CdZnTe2 (space group P3m1) was studied in LDA, where its average electron effective mass equals 0.07 m_0. Within r²SCAN, the aluminum gallium oxide Al3GaO6 (space group R3) (remark: doubtful: it includes the strain energy of another functional's geometry) is found to have an E_f of -3.05 eV/atom.